Simulation summary

harmonic transition-state theory on rev-vdW-DF2 run on SiF₂I* → SiFI* + F* on Ni/Si-terminated NiSi(111) (remark: this method missed its lab check on barriers; the surface itself rearranges; an adsorbate has partly split) finished: log10 kb (s⁻¹ per site, unit coverages) at 300 °C = 1.7
harmonic transition-state theory on r2SCAN+rVV10//rev-vdW-DF2 run on surface reaction ZnO(ads) → Zn(ads) + O(ads) on Ru(0001) (remark: the same calculation in rev-vdW-DF2 missed its lab check on barriers; no saddle, as the path falls straight to the products; a reactant or product has no intact minimum) finished: log10 kb (s⁻¹ per site, unit coverages) at 300 °C = 7.7
harmonic transition-state theory on r2SCAN+rVV10//rev-vdW-DF2 run on the reaction N2* → 2 N* on Si-terminated hexagonal MoSi2(10-11) (remark: the same calculation in rev-vdW-DF2 missed its lab check on barriers) finished: log10 kb (s⁻¹ per site, unit coverages) at 300 °C = -0.3, log10 of the reactive uptake coefficient per gas-surface collision at T = 300 °C = -8.7
harmonic transition-state theory on rev-vdW-DF2 run on the reaction HI* → H* + I* on Mo(110) precovered with 10.7 O per nm², 1.12 nm² cell (remark: this method missed its lab check on clean surfaces' barriers; the layer rearranges into a lower form than its reference; the layer has a lower arrangement that the search missed; the saddle is mainly another motion than the bond's breaking) finished: log10 kb (s⁻¹ per site, unit coverages) at 300 °C = -3.9
harmonic transition-state theory on optB88-vdW//rev-vdW-DF2 run on reaction TiCpCl3* + Si* → TiCpCl2* + SiCl* on Si-terminated C49-TiSi2(021) (axes a < c < b) (remark: the same calculation in rev-vdW-DF2 missed its lab check on barriers; the surface itself rearranges; a lower path, on which other bonds change too, may exist; the barrier may be too low, as DFT didn't follow the whole path) finished: log10 kb (s⁻¹ per site, unit coverages) at 300 °C = -4.5
harmonic transition-state theory on optB88-vdW//rev-vdW-DF2 run on CH₃C* → CH₃* + C* on Si-terminated tetragonal WSi₂(112) (remark: the same calculation in rev-vdW-DF2 missed its lab check on barriers; the surface itself rearranges) finished: log10 kb (s⁻¹ per site, unit coverages) at 300 °C = -4.3
harmonic transition-state theory on RPBE//rev-vdW-DF2 run on elementary step WOI₂* + * → WI₂* + O* on W(110) (remark: a bond is so stretched that an adsorbate may be little more than its pieces; further bonds break past the saddle) finished: log10 kb (s⁻¹ per site, unit coverages) at 300 °C = 2.0
harmonic transition-state theory on rev-vdW-DF2 run on the reaction Al(CH3CH(CH2)CH3)2(Cp)* → Al(CH3CH(CH2)CH3)(Cp)* + CH3CH(CH2)CH3* on Al/Co-terminated CoAl(110) (remark: this method missed its lab check on barriers; the program warned about an electronic state) finished: log10 kb (s⁻¹ per site, unit coverages) at 300 °C = 3.7
harmonic transition-state theory on RPBE//rev-vdW-DF2 run on Al(CH₃)₃Br* → Al(CH₃)₃* + Br* on Al/Sc-terminated Al₃Sc(111) finished: log10 kb (s⁻¹ per site, unit coverages) at 300 °C = 9.9
harmonic transition-state theory on rev-vdW-DF2 run on the reaction Ta(NH2)Br4* → Ta(NH)Br4* + H* on N-terminated ε-TaN(10-11) (remark: this method missed its lab check on barriers; only an estimate, as no saddle converged; a reactant or product has no intact minimum) finished: log10 kb (s⁻¹ per site, unit coverages) at 300 °C = -4.6
harmonic transition-state theory on optB88-vdW//rev-vdW-DF2 run on SiCl(ads) → Cl(ads) + Si(ads) on δ-Ni₂Si(100) (Ni-terminated, cell axes b < a < c) (remark: the same calculation in rev-vdW-DF2 missed its lab check on barriers; the surface itself rearranges; the saddle is mainly another motion than the bond's breaking) finished: log10 kb (s⁻¹ per site, unit coverages) at 300 °C = 8.2
harmonic transition-state theory on rev-vdW-DF2 run on dissociation of adsorbed AlH₂Br into adsorbed AlH₂ and an adsorbed Br atom on Al-terminated γ-TiAl(110) (remark: this method missed its lab check on barriers) finished: log10 kb (s⁻¹ per site, unit coverages) at 300 °C = 11.6, log10 of the reactive uptake coefficient per gas-surface collision at T = 300 °C = 0.0
harmonic transition-state theory on rev-vdW-DF2 run on CH₃N_ads → CH₃_ads + N_ads on silicon-terminated CoSi₂(111) (remark: this method missed its lab check on barriers; the surface itself rearranges; a lower minimum than the products' lies just after the saddle) finished: log10 kb (s⁻¹ per site, unit coverages) at 300 °C = -4.3
harmonic transition-state theory on r2SCAN+rVV10//rev-vdW-DF2 run on reaction cyclo[CH(SiI3)CHCHCHCH]* → (Cp)* + SiI3* on Sc/Si-terminated ScSi(010) (axes c < a < b) (remark: the same calculation in rev-vdW-DF2 missed its lab check on barriers; the program warned about an electronic state; it probably has a faster way to split; only an estimate, as no saddle converged; a reactant or product has no intact minimum) finished: log10 kb (s⁻¹ per site, unit coverages) at 300 °C = -18.8
harmonic transition-state theory on RPBE//rev-vdW-DF2 run on reaction Al(C2H5)(hfac)* → Al(C2H5)* + hfac* on Al-terminated θ-CuAl2(001), hfac: hexafluoroacetylacetonate (remark: the surface itself rearranges; no saddle was found on the path) finished: log10 kb (s⁻¹ per site, unit coverages) at 300 °C = 7.3
harmonic transition-state theory on RPBE//rev-vdW-DF2 run on reaction TiCp2* → Ti(cyclo[CCHCHCHCH])(Cp)* + H* on Al-terminated Al3Ti(110) (remark: the barrier may be too low, as DFT didn't follow the whole path) finished: log10 kb (s⁻¹ per site, unit coverages) at 300 °C = 3.0